DFT results

intermetallic Hf2Pt2GaBi (No. 115) / r2SCAN / lattice parameter along the a axis 4.461 Å / lattice parameter c 6.301 Å / theoretical density 13.59 g cm⁻³ / ⟨d_NN⟩ 2.718 Å
intermetallic Mo4Co3Ir (No. 25), under 2 GPa / r2SCAN / lattice parameter along the a axis 4.291 Å / cell length b 5.299 Å / lattice parameter c 4.644 Å / theoretical density 11.84 g cm⁻³ / ⟨d_NN⟩ 2.603 Å / smallest first-neighbour distance of molybdenum 2.585 Å
Mg2Hg2ZnTe5 (magnesium mercury zinc telluride) (No. 119) / r2SCAN / lattice parameter along the a axis 4.556 Å / lattice parameter c 32.18 Å / theoretical density 5.733 g cm⁻³ / ⟨d_NN⟩ 2.772 Å / smallest first-neighbour distance of tellurium 2.697 Å / longest Te–neighbour distance in the first coordination sphere 2.842 Å
SiO2 (Ia-3d), +0.75% biaxial strain in the (111) plane / PBEsol / lattice parameter along the a axis 13.61 Å / theoretical density 1.900 g cm⁻³ / ⟨d_NN⟩ 1.619 Å / smallest first-neighbour distance of oxygen 1.618 Å / longest O–neighbour distance in the first coordination sphere 1.624 Å / strain along the (111) plane normal -0.769 %; vs lab value: unstrained SiO2 (phase not stated): density 2.6 g/cm³ (298 K)
ScIn2Se4 (scandium indium selenide) (No. 166) / r²SCAN+D3(BJ) / lattice parameter along the a axis 4.041 Å / lattice parameter c 40.72 Å / theoretical density 5.108 g cm⁻³ / ⟨d_NN⟩ 2.644 Å
cubic palladium disulfide, under 4 GPa / r2SCAN / lattice parameter along the a axis 5.855 Å / theoretical density 5.645 g cm⁻³ / ⟨d_NN⟩ 2.173 Å / mean distance d_avg of the 4 nearest atoms from the S site 2.368 Å; vs lab value: PdS2 (Pbca) at ambient pressure: density 4.75 g/cm³
intermetallic PuAl3 (No. 166), +3.6% [11-20] uniaxial strain / PBEsol (remark: not the ground state) / lattice parameter along the a axis 6.052 Å / lattice parameter c 21.11 Å / theoretical density 7.086 g cm⁻³ / ⟨d_NN⟩ 2.881 Å / smallest first-neighbour distance of plutonium 2.959 Å / longest Pu–neighbour distance in the first coordination sphere 3.138 Å; vs lab value: unstrained PuAl3 (hexagonal, P63/mmc): density 6.894 g/cm³ (form stable below 1188 K, X-ray density)
Ag2CuAl5 (Cmmm), -0.75% biaxial strain in the (010) plane / r2SCAN / lattice parameter along the a axis 5.521 Å / cell length b 15.92 Å / lattice parameter c 2.814 Å / theoretical density 5.561 g cm⁻³ / ⟨d_NN⟩ 2.731 Å / smallest first-neighbour distance of aluminum 2.716 Å
La3CuSnSe7 (lanthanum copper tin selenide) (No. 173), biaxially strained by +2% in the (0001) plane / r2SCAN / lattice parameter along the a axis 10.98 Å / lattice parameter c 6.230 Å / theoretical density 5.878 g cm⁻³ / ⟨d_NN⟩ 2.600 Å / smallest first-neighbour distance of copper 2.389 Å / longest Cu–neighbour distance in the first coordination sphere 2.389 Å; vs lab value: unstrained La3CuSnSe7 (hexagonal, P63): a = 10.721, c = 6.277 Å, density 6.1208 g/cm³ (calculated from X-ray cell)
barium ozonide (No. 15) / PBEsol / lattice parameter along the a axis 7.750 Å / cell length b 6.430 Å / theoretical density 3.761 g cm⁻³ / ⟨d_NN⟩ 1.514 Å / lattice parameter β (conventional cell) 100.7 °
YScN2 (yttrium scandium nitride) (No. 5) / r2SCAN / lattice parameter along the a axis 5.779 Å / cell length b 10.00 Å / lattice parameter c 5.774 Å / theoretical density 5.131 g cm⁻³ / ⟨d_NN⟩ 2.294 Å / lattice parameter β (conventional cell) 109.6 °
C9H5N (No. 2), under 1 GPa / r²SCAN+D3(BJ) / lattice parameter along the a axis 3.631 Å / cell length b 8.556 Å / lattice parameter c 10.07 Å / theoretical density 1.407 g cm⁻³ / ⟨d_NN⟩ 1.147 Å / smallest first-neighbour distance of nitrogen 1.335 Å
intermetallic V3Mo3Sn2 (No. 148) / r2SCAN / lattice parameter along the a axis 7.092 Å / lattice parameter c 17.32 Å / theoretical density 8.954 g cm⁻³ / ⟨d_NN⟩ 2.557 Å
Ba2BiBr (barium bismuth bromide) (No. 166), biaxially strained by -3% in the (0001) plane / HSE06 / lattice parameter along the a axis 4.914 Å / lattice parameter c 24.46 Å / theoretical density 5.487 g cm⁻³ / ⟨d_NN⟩ 3.455 Å / smallest first-neighbour distance of barium 3.415 Å / longest Ba–neighbour distance in the first coordination sphere 3.577 Å
Zn3CdGa2N2O4 (P1), +0.75% uniaxial strain along [100] / r2SCAN / lattice parameter along the a axis 5.361 Å / cell length b 5.627 Å / lattice parameter c 5.681 Å / theoretical density 6.005 g cm⁻³ / ⟨d_NN⟩ 1.944 Å / smallest first-neighbour distance of nitrogen 1.882 Å
CsCr5Se8 (cesium chromium selenide) (No. 12), under 0.5 GPa / r2SCAN / lattice parameter along the a axis 18.98 Å / cell length b 3.684 Å / lattice parameter c 9.192 Å / theoretical density 5.474 g cm⁻³ / ⟨d_NN⟩ 2.583 Å
NbNiGe (Pnma), -1% biaxial strain in the (001) plane / r2SCAN / lattice parameter along the a axis 6.231 Å / cell length b 3.717 Å / lattice parameter c 7.239 Å / theoretical density 8.882 g cm⁻³ / ⟨d_NN⟩ 2.445 Å / smallest first-neighbour distance of niobium 2.675 Å
intermetallic NiAuSn8 (No. 21), biaxially strained by -3% in the (001) plane / r2SCAN / lattice parameter along the a axis 6.250 Å / cell length b 11.21 Å / lattice parameter c 6.584 Å / theoretical density 8.676 g cm⁻³ / ⟨d_NN⟩ 2.704 Å / smallest first-neighbour distance of tin 2.660 Å
Mg2Sn5ZnO8 (magnesium tin zinc oxide) (No. 99) / rev-vdW-DF2 / lattice parameter along the a axis 3.905 Å / lattice parameter c 17.37 Å / theoretical density 5.240 g cm⁻³ / ⟨d_NN⟩ 2.137 Å
Ag2AlGaO4 (silver aluminum gallium oxide) (No. 166) / HSE06 / lattice parameter along the a axis 2.942 Å / lattice parameter c 36.92 Å / theoretical density 6.776 g cm⁻³ / ⟨d_NN⟩ 1.994 Å
intermetallic Ni3CuInBi (No. 156) / PBEsol / lattice parameter along the a axis 4.334 Å / lattice parameter c 5.327 Å / theoretical density 10.79 g cm⁻³ / ⟨d_NN⟩ 2.539 Å
ZnCd2Sn3O6 (zinc cadmium tin oxide) (No. 99) / rev-vdW-DF2 / lattice parameter along the a axis 4.009 Å / lattice parameter c 12.84 Å / theoretical density 5.973 g cm⁻³ / ⟨d_NN⟩ 2.190 Å / smallest first-neighbour distance of tin 2.243 Å / longest Sn–neighbour distance in the first coordination sphere 2.339 Å
GdNiO2 (gadolinium nickel oxide) (No. 123), under 8 GPa / PBEsol / lattice parameter along the a axis 3.776 Å / lattice parameter c 3.093 Å / theoretical density 9.334 g cm⁻³ / ⟨d_NN⟩ 2.026 Å / smallest first-neighbour distance of nickel 1.888 Å / longest Ni–neighbour distance in the first coordination sphere 1.888 Å
intermetallic Mo6IrRh (No. 200) / r2SCAN / lattice parameter along the a axis 4.961 Å / theoretical density 11.84 g cm⁻³ / ⟨d_NN⟩ 2.553 Å